Relaxed structures from a DFT study of Sn on Al's site at the threading edge (a-type) dislocation in AlN (P63mc)

They can include metastable forms and reference structures, such as a clean host or a free molecule. Learned potentials proposed many of the starting structures, and made any amorphous part.

The defect in the dipole's cell (Al339N340Sn, charge -1), relaxed in r2SCAN:
680
Lattice="26.4386 0 -0.0002 1.6211 26.9622 -0.0001 0 0 9.9566" pbc="T T T"
N 9.001 9.056 1.824
N 22.243 16.176 1.827
N 23.636 18.924 1.834
N 22.162 0.138 1.9
N 18.888 0.194 1.903
N 25.462 0.234 1.898
N 2.35 0.409 1.897
N 15.549 0.398 1.901
N 5.668 0.587 1.899
N 12.236 0.587 1.901
N 8.954 0.672 1.901
N 20.55 2.815 1.897
N 23.783 2.815 1.897
N 0.615 2.914 1.897
N 17.301 2.909 1.901
N 3.931 3.086 1.899
N 13.991 3.099 1.901
N 7.29 3.299 1.902
N 10.638 3.312 1.904
N 18.997 5.52 1.896
N 22.175 5.469 1.893
N 25.361 5.501 1.894
N 2.146 5.621 1.899
N 15.789 5.651 1.902
N 5.44 5.838 1.907
N 12.501 5.878 1.91
N 8.982 6.246 1.935
N 20.662 8.184 1.885
N 23.725 8.165 1.884
N 26.781 8.246 1.885
N 17.623 8.296 1.887
N 3.347 8.431 1.882
N 14.642 8.488 1.884
N 6.23 8.721 1.86
N 11.776 8.769 1.859
N 22.206 10.868 1.875
N 25.196 10.903 1.875
N 19.229 10.966 1.878
N 1.707 11.082 1.878
N 16.298 11.17 1.882
N 4.611 11.34 1.875
N 13.395 11.395 1.875
N 7.502 11.604 1.861
N 10.496 11.622 1.861
N 20.744 13.611 1.865
N 23.701 13.552 1.86
N 26.624 13.728 1.871
N 17.846 13.863 1.879
N 3.085 13.99 1.877
N 14.926 14.061 1.877
N 6.008 14.214 1.873
N 11.995 14.245 1.873
N 9 14.3 1.872
N 25.129 16.344 1.854
N 1.564 16.646 1.874
N 19.394 16.555 1.88
N 16.457 16.739 1.876
N 4.499 16.855 1.877
N 13.506 16.899 1.878
N 7.49 16.968 1.878
N 10.506 16.982 1.878
N 21.077 19.201 1.874
N 26.402 19.289 1.862
N 18.08 19.406 1.871
N 2.904 19.49 1.876
N 5.924 19.616 1.881
N 12.046 19.648 1.884
N 15.084 19.551 1.88
N 8.983 19.67 1.883
N 24.089 21.757 1.905
N 27.409 22.027 1.894
N 4.189 22.199 1.89
N 16.824 22.153 1.896
N 7.371 22.304 1.89
N 10.53 22.332 1.891
N 13.676 22.28 1.892
N 22.125 24.404 1.908
N 25.5 24.499 1.9
N 2.407 24.704 1.895
N 18.712 24.679 1.899
N 5.696 24.872 1.894
N 15.415 24.852 1.897
N 8.944 24.969 1.895
N 12.17 24.963 1.896
N 19.971 21.999 2.031
Al 22.251 17.893 2.443
Al 22.691 20.442 2.433
Al 22.163 1.946 2.475
Al 18.912 2.001 2.477
Al 25.434 2.031 2.476
Al 2.304 2.198 2.478
Al 15.609 2.188 2.478
Al 5.64 2.386 2.478
Al 12.283 2.389 2.479
Al 8.965 2.482 2.478
Al 20.575 4.613 2.479
Al 23.772 4.612 2.478
Al 0.557 4.705 2.48
Al 17.367 4.707 2.481
Al 3.83 4.87 2.483
Al 14.104 4.887 2.484
Al 7.184 5.084 2.505
Al 10.744 5.104 2.501
Al 19.106 7.317 2.483
Al 22.187 7.264 2.481
Al 25.278 7.296 2.482
Al 1.912 7.411 2.485
Al 16.059 7.445 2.486
Al 4.918 7.603 2.488
Al 13.078 7.642 2.488
Al 7.757 7.911 2.492
Al 10.268 7.945 2.498
Al 20.691 9.976 2.48
Al 23.711 9.955 2.479
Al 26.721 10.038 2.481
Al 17.704 10.095 2.482
Al 3.242 10.227 2.481
Al 14.768 10.292 2.481
Al 6.144 10.498 2.477
Al 11.87 10.542 2.478
Al 9.005 10.754 2.476
Al 22.207 12.649 2.473
Al 25.203 12.683 2.475
Al 19.233 12.756 2.477
Al 1.706 12.875 2.477
Al 16.325 12.978 2.478
Al 4.612 13.13 2.478
Al 13.408 13.184 2.478
Al 7.524 13.355 2.481
Al 10.487 13.373 2.481
Al 23.72 15.311 2.466
Al 20.73 15.385 2.469
Al 26.64 15.512 2.472
Al 17.868 15.676 2.474
Al 3.09 15.785 2.476
Al 14.939 15.858 2.477
Al 6.021 15.989 2.48
Al 11.989 16.021 2.48
Al 9.002 16.071 2.481
Al 25.105 18.113 2.456
Al 1.491 18.443 2.472
Al 19.519 18.396 2.461
Al 16.547 18.539 2.47
Al 4.445 18.641 2.477
Al 7.467 18.749 2.478
Al 13.545 18.686 2.476
Al 10.511 18.763 2.478
Al 25.864 21.021 2.453
Al 18.378 21.188 2.469
Al 2.634 21.261 2.468
Al 15.222 21.338 2.469
Al 5.808 21.398 2.473
Al 12.093 21.434 2.476
Al 8.959 21.455 2.476
Al 23.845 23.563 2.46
Al 20.331 23.71 2.479
Al 27.227 23.803 2.468
Al 17.023 23.932 2.464
Al 4.09 23.981 2.471
Al 7.341 24.092 2.474
Al 10.556 24.122 2.475
Al 13.769 24.068 2.474
Al 22.137 26.239 2.47
Al 25.449 26.305 2.471
Al 2.344 26.49 2.474
Al 18.793 26.454 2.469
Al 15.479 26.642 2.475
Al 5.663 26.662 2.474
Al 8.946 26.766 2.475
Al 12.201 26.76 2.476
N 7.724 7.828 4.346
N 10.297 7.848 4.348
N 9.007 10.723 4.333
N 20.711 15.347 4.347
N 23.73 15.283 4.341
N 22.236 17.841 4.305
N 25.106 18.088 4.323
N 18.909 2.028 4.389
N 22.165 1.97 4.388
N 25.437 2.058 4.386
N 2.307 2.228 4.387
N 15.605 2.22 4.39
N 5.645 2.415 4.392
N 12.277 2.417 4.394
N 8.965 2.506 4.394
N 20.576 4.627 4.383
N 23.773 4.627 4.382
N 0.555 4.724 4.383
N 17.37 4.723 4.386
N 3.827 4.893 4.388
N 14.108 4.908 4.391
N 7.204 5.12 4.396
N 10.731 5.134 4.398
N 19.111 7.313 4.375
N 22.188 7.264 4.374
N 25.275 7.296 4.374
N 1.901 7.405 4.372
N 16.073 7.433 4.374
N 4.888 7.58 4.366
N 13.11 7.614 4.368
N 23.713 9.944 4.367
N 20.688 9.963 4.368
N 26.728 10.024 4.367
N 17.697 10.076 4.37
N 3.25 10.207 4.368
N 14.764 10.268 4.37
N 6.15 10.47 4.358
N 11.867 10.511 4.358
N 22.206 12.63 4.359
N 19.216 12.729 4.362
N 25.217 12.663 4.359
N 1.724 12.853 4.365
N 16.31 12.952 4.369
N 4.629 13.107 4.365
N 13.394 13.16 4.366
N 7.534 13.334 4.356
N 10.48 13.351 4.356
N 26.656 15.491 4.356
N 17.855 15.648 4.365
N 3.105 15.763 4.365
N 14.926 15.836 4.368
N 6.031 15.973 4.365
N 11.98 16.004 4.365
N 9.002 16.057 4.364
N 1.49 18.422 4.363
N 19.502 18.356 4.359
N 16.538 18.519 4.366
N 4.446 18.63 4.37
N 7.466 18.743 4.371
N 13.538 18.675 4.371
N 10.508 18.757 4.372
N 22.676 20.519 4.363
N 25.851 21.03 4.379
N 18.342 21.171 4.381
N 2.627 21.267 4.381
N 15.217 21.338 4.375
N 5.805 21.405 4.379
N 12.092 21.437 4.379
N 8.957 21.461 4.379
N 23.841 23.598 4.389
N 20.346 23.784 4.404
N 27.225 23.83 4.384
N 4.09 24.004 4.383
N 17.018 23.961 4.386
N 7.342 24.11 4.383
N 10.556 24.137 4.384
N 13.767 24.085 4.385
N 22.136 26.272 4.393
N 25.452 26.336 4.388
N 2.347 26.522 4.386
N 18.79 26.499 4.386
N 5.667 26.691 4.387
N 15.474 26.673 4.39
N 8.949 26.789 4.388
N 12.199 26.783 4.389
Al 5.429 5.847 4.944
Al 12.518 5.884 4.943
Al 8.993 6.302 4.865
Al 9.003 8.997 4.946
Al 23.584 18.902 4.917
Al 24.057 21.759 4.933
Al 18.883 0.218 4.964
Al 22.16 0.159 4.961
Al 25.461 0.259 4.962
Al 2.35 0.436 4.964
Al 15.55 0.424 4.968
Al 5.67 0.61 4.964
Al 12.239 0.606 4.965
Al 8.957 0.688 4.963
Al 20.55 2.831 4.965
Al 23.783 2.833 4.964
Al 0.614 2.937 4.963
Al 17.3 2.929 4.964
Al 3.93 3.111 4.962
Al 13.993 3.121 4.963
Al 7.291 3.325 4.956
Al 10.64 3.333 4.957
Al 19.002 5.528 4.964
Al 22.175 5.478 4.965
Al 25.357 5.513 4.963
Al 2.137 5.634 4.96
Al 15.801 5.659 4.96
Al 20.662 8.182 4.967
Al 23.724 8.165 4.967
Al 26.779 8.242 4.968
Al 17.627 8.289 4.968
Al 3.342 8.418 4.968
Al 14.651 8.472 4.968
Al 6.234 8.688 4.959
Al 11.773 8.732 4.96
Al 22.205 10.861 4.968
Al 25.202 10.895 4.968
Al 19.222 10.954 4.968
Al 1.717 11.067 4.967
Al 16.291 11.153 4.967
Al 4.623 11.319 4.966
Al 13.386 11.373 4.967
Al 7.516 11.576 4.965
Al 10.488 11.594 4.965
Al 23.705 13.541 4.966
Al 20.733 13.597 4.966
Al 26.635 13.716 4.964
Al 17.836 13.847 4.963
Al 3.1 13.97 4.965
Al 14.915 14.043 4.967
Al 6.022 14.195 4.967
Al 11.986 14.227 4.968
Al 9.002 14.286 4.967
Al 22.237 16.163 4.961
Al 25.126 16.336 4.958
Al 19.394 16.535 4.955
Al 1.568 16.627 4.963
Al 16.456 16.724 4.966
Al 4.505 16.84 4.968
Al 13.502 16.885 4.969
Al 7.493 16.958 4.969
Al 10.506 16.972 4.969
Al 21.098 19.123 4.992
Al 26.363 19.265 4.965
Al 18.096 19.382 4.973
Al 2.885 19.478 4.969
Al 15.094 19.542 4.969
Al 5.917 19.612 4.97
Al 12.05 19.643 4.97
Al 8.983 19.668 4.97
Al 27.386 22.034 4.956
Al 19.832 22.104 5.03
Al 4.178 22.21 4.965
Al 16.822 22.163 4.969
Al 7.369 22.313 4.967
Al 10.534 22.338 4.968
Al 13.687 22.283 4.968
Al 22.124 24.433 4.967
Al 25.49 24.521 4.959
Al 2.4 24.726 4.963
Al 18.703 24.718 4.982
Al 5.695 24.892 4.965
Al 15.42 24.869 4.968
Al 8.947 24.984 4.966
Al 12.175 24.976 4.966
N 6.23 8.721 6.838
N 11.776 8.769 6.838
N 9.001 9.056 6.802
N 7.502 11.604 6.839
N 10.496 11.622 6.839
N 20.744 13.613 6.843
N 23.7 13.555 6.84
N 26.624 13.728 6.848
N 9 14.3 6.85
N 22.241 16.185 6.817
N 25.13 16.345 6.832
N 19.392 16.552 6.847
N 23.641 18.907 6.767
N 26.401 19.289 6.847
N 18.068 19.389 6.842
N 24.12 21.77 6.842
N 19.905 22.014 6.816
N 22.161 0.137 6.878
N 18.887 0.192 6.882
N 25.463 0.235 6.876
N 2.35 0.409 6.875
N 15.55 0.399 6.88
N 5.668 0.588 6.877
N 12.236 0.588 6.879
N 8.954 0.672 6.879
N 20.55 2.815 6.876
N 23.783 2.814 6.875
N 0.615 2.914 6.875
N 17.301 2.909 6.879
N 3.931 3.086 6.877
N 13.991 3.099 6.88
N 7.29 3.299 6.88
N 10.637 3.312 6.882
N 18.997 5.52 6.874
N 22.175 5.469 6.872
N 25.36 5.501 6.872
N 2.146 5.622 6.877
N 15.79 5.651 6.88
N 5.44 5.838 6.885
N 12.501 5.878 6.888
N 8.982 6.246 6.913
N 20.662 8.184 6.863
N 23.725 8.165 6.863
N 26.781 8.246 6.863
N 17.623 8.296 6.865
N 3.347 8.431 6.861
N 14.642 8.488 6.862
N 22.206 10.869 6.853
N 25.196 10.904 6.853
N 19.229 10.966 6.856
N 1.707 11.082 6.856
N 16.298 11.17 6.859
N 4.611 11.34 6.853
N 13.394 11.395 6.853
N 17.845 13.862 6.855
N 3.085 13.99 6.855
N 14.925 14.06 6.855
N 6.008 14.214 6.851
N 11.995 14.245 6.852
N 1.564 16.646 6.853
N 16.454 16.736 6.853
N 4.498 16.855 6.855
N 13.504 16.899 6.856
N 7.489 16.968 6.856
N 10.506 16.981 6.856
N 21.059 19.215 6.857
N 2.904 19.49 6.854
N 5.924 19.616 6.859
N 12.044 19.647 6.861
N 15.08 19.552 6.859
N 8.983 19.67 6.861
N 27.416 22.03 6.858
N 4.19 22.2 6.865
N 16.802 22.159 6.852
N 7.371 22.304 6.867
N 10.529 22.332 6.867
N 13.673 22.28 6.865
N 22.132 24.397 6.885
N 25.503 24.501 6.877
N 2.408 24.705 6.872
N 18.7 24.685 6.884
N 5.697 24.872 6.872
N 15.411 24.854 6.875
N 8.944 24.969 6.873
N 12.169 24.964 6.874
Al 23.719 15.316 7.447
Al 20.726 15.388 7.449
Al 22.244 17.914 7.426
Al 25.101 18.112 7.442
Al 22.836 20.449 7.445
Al 25.889 21.032 7.435
Al 18.343 21.176 7.422
Al 2.638 21.262 7.443
Al 23.859 23.562 7.442
Al 20.334 23.689 7.429
Al 27.232 23.804 7.444
Al 4.091 23.982 7.449
Al 22.137 26.234 7.45
Al 25.451 26.306 7.449
Al 22.162 1.945 7.454
Al 18.912 2 7.456
Al 25.434 2.032 7.454
Al 2.304 2.198 7.455
Al 15.609 2.188 7.459
Al 5.64 2.386 7.456
Al 12.283 2.389 7.457
Al 8.965 2.483 7.457
Al 20.574 4.612 7.457
Al 23.772 4.612 7.457
Al 0.557 4.705 7.458
Al 17.368 4.707 7.459
Al 3.83 4.87 7.461
Al 14.104 4.887 7.462
Al 7.184 5.084 7.483
Al 10.744 5.104 7.48
Al 19.107 7.317 7.461
Al 22.187 7.264 7.459
Al 25.278 7.296 7.46
Al 1.912 7.411 7.463
Al 16.059 7.445 7.464
Al 4.918 7.603 7.466
Al 13.077 7.641 7.466
Al 7.756 7.911 7.47
Al 10.268 7.945 7.477
Al 20.691 9.977 7.458
Al 23.71 9.955 7.458
Al 26.721 10.038 7.459
Al 17.704 10.096 7.46
Al 3.242 10.227 7.459
Al 14.768 10.291 7.459
Al 6.144 10.498 7.455
Al 11.87 10.542 7.457
Al 9.004 10.754 7.455
Al 22.207 12.65 7.452
Al 25.203 12.685 7.454
Al 19.232 12.757 7.455
Al 1.706 12.875 7.455
Al 16.324 12.977 7.455
Al 4.612 13.13 7.456
Al 13.408 13.184 7.457
Al 7.523 13.355 7.459
Al 10.486 13.372 7.459
Al 26.64 15.512 7.45
Al 17.866 15.674 7.451
Al 3.09 15.785 7.455
Al 14.937 15.856 7.455
Al 6.021 15.989 7.458
Al 11.988 16.02 7.458
Al 9.002 16.07 7.459
Al 1.492 18.442 7.453
Al 19.503 18.386 7.451
Al 16.537 18.533 7.453
Al 4.446 18.641 7.455
Al 7.466 18.749 7.456
Al 13.541 18.686 7.456
Al 10.51 18.763 7.457
Al 15.215 21.34 7.455
Al 5.809 21.398 7.45
Al 12.091 21.434 7.453
Al 8.959 21.455 7.453
Al 17.012 23.929 7.45
Al 7.341 24.092 7.452
Al 10.555 24.122 7.453
Al 13.766 24.067 7.452
Al 2.345 26.491 7.451
Al 18.793 26.453 7.464
Al 15.477 26.643 7.454
Al 5.663 26.663 7.452
Al 8.946 26.766 7.453
Al 12.2 26.76 7.454
N 4.889 7.58 9.344
N 13.11 7.613 9.346
N 7.723 7.828 9.324
N 10.296 7.847 9.326
N 23.713 9.945 9.345
N 20.688 9.963 9.346
N 26.727 10.025 9.346
N 17.697 10.074 9.348
N 3.249 10.207 9.346
N 14.762 10.266 9.348
N 6.149 10.47 9.337
N 11.866 10.509 9.336
N 9.006 10.723 9.311
N 22.205 12.631 9.337
N 19.216 12.728 9.341
N 25.214 12.668 9.338
N 1.724 12.852 9.343
N 16.306 12.945 9.347
N 4.629 13.106 9.343
N 13.391 13.157 9.344
N 7.533 13.334 9.334
N 10.479 13.35 9.334
N 20.706 15.349 9.326
N 23.721 15.296 9.32
N 26.657 15.487 9.334
N 17.841 15.629 9.343
N 3.106 15.762 9.344
N 14.916 15.827 9.346
N 6.031 15.973 9.343
N 11.976 16.003 9.344
N 9.001 16.057 9.342
N 22.208 17.888 9.287
N 25.107 18.082 9.311
N 19.441 18.297 9.337
N 1.497 18.421 9.34
N 16.499 18.497 9.346
N 4.449 18.629 9.348
N 7.466 18.743 9.349
N 13.525 18.673 9.349
N 10.503 18.757 9.35
N 22.981 20.52 9.291
N 18.179 21.129 9.304
N 20.38 23.782 9.349
N 18.908 2.023 9.368
N 22.166 1.972 9.365
N 25.439 2.061 9.364
N 2.308 2.23 9.365
N 15.608 2.212 9.369
N 5.646 2.416 9.37
N 12.278 2.416 9.373
N 8.965 2.507 9.372
N 20.576 4.625 9.362
N 23.773 4.628 9.361
N 0.556 4.725 9.362
N 17.37 4.721 9.364
N 3.827 4.894 9.366
N 14.109 4.905 9.369
N 7.204 5.12 9.374
N 10.732 5.133 9.377
N 19.111 7.312 9.353
N 22.188 7.264 9.353
N 25.275 7.296 9.352
N 1.9 7.405 9.35
N 16.073 7.432 9.352
N 25.936 21.052 9.36
N 2.649 21.27 9.358
N 15.18 21.342 9.36
N 5.81 21.405 9.357
N 12.08 21.438 9.357
N 8.955 21.461 9.357
N 23.874 23.602 9.373
N 27.24 23.838 9.363
N 4.095 24.007 9.362
N 17.008 23.956 9.368
N 7.342 24.111 9.362
N 10.554 24.138 9.362
N 13.761 24.087 9.364
N 22.144 26.274 9.371
N 25.458 26.343 9.366
N 2.351 26.527 9.364
N 18.795 26.473 9.374
N 5.668 26.693 9.365
N 15.473 26.672 9.368
N 8.948 26.79 9.366
N 12.198 26.785 9.367
Al 8.993 6.302 9.843
Al 18.883 0.209 9.941
Al 22.164 0.161 9.939
Al 25.465 0.262 9.94
Al 2.352 0.439 9.942
Al 15.556 0.41 9.945
Al 5.671 0.611 9.942
Al 12.239 0.606 9.943
Al 8.957 0.689 9.942
Al 20.549 2.829 9.942
Al 23.784 2.834 9.942
Al 0.615 2.939 9.941
Al 17.301 2.926 9.942
Al 3.931 3.112 9.94
Al 13.995 3.117 9.941
Al 7.291 3.326 9.935
Al 10.64 3.333 9.935
Al 19.002 5.527 9.942
Al 22.175 5.478 9.943
Al 25.357 5.513 9.941
Al 2.137 5.634 9.938
Al 15.802 5.657 9.938
Al 5.429 5.848 9.922
Al 12.519 5.883 9.921
Al 20.662 8.182 9.945
Al 23.724 8.165 9.945
Al 26.778 8.243 9.946
Al 17.627 8.287 9.946
Al 3.342 8.419 9.946
Al 14.65 8.47 9.946
Al 6.234 8.689 9.937
Al 11.773 8.73 9.939
Al 9.003 8.997 9.924
Al 22.205 10.862 9.946
Al 25.2 10.898 9.946
Al 19.222 10.953 9.946
Al 1.717 11.067 9.946
Al 16.29 11.149 9.945
Al 4.623 11.319 9.944
Al 13.385 11.371 9.945
Al 7.515 11.576 9.943
Al 10.488 11.594 9.944
Al 23.701 13.549 9.943
Al 20.733 13.599 9.944
Al 26.635 13.714 9.943
Al 17.831 13.837 9.942
Al 3.1 13.97 9.944
Al 14.912 14.038 9.945
Al 6.022 14.195 9.946
Al 11.984 14.226 9.946
Al 9.002 14.285 9.945
Al 22.225 16.191 9.927
Al 25.128 16.334 9.937
Al 19.374 16.517 9.939
Al 1.568 16.627 9.941
Al 16.446 16.712 9.944
Al 4.505 16.84 9.947
Al 13.498 16.884 9.946
Al 7.492 16.958 9.947
Al 10.504 16.972 9.947
Al 23.59 18.911 9.925
Al 21.011 19.171 9.931
Al 26.371 19.27 9.935
Al 18.053 19.367 9.935
Al 2.89 19.479 9.947
Al 15.078 19.544 9.945
Al 5.919 19.612 9.948
Al 12.043 19.644 9.948
Al 8.981 19.668 9.948
Sn 20.209 21.687 9.932
Al 24.167 21.761 9.933
Al 27.425 22.044 9.945
Al 4.189 22.212 9.945
Al 7.37 22.314 9.946
Al 10.529 22.339 9.947
Al 13.67 22.287 9.948
Al 22.139 24.436 9.938
Al 25.504 24.53 9.938
Al 2.407 24.733 9.942
Al 18.729 24.656 9.95
Al 5.697 24.894 9.944
Al 15.42 24.868 9.945
Al 8.946 24.985 9.944
Al 12.173 24.978 9.945
Al 16.802 22.157 9.952
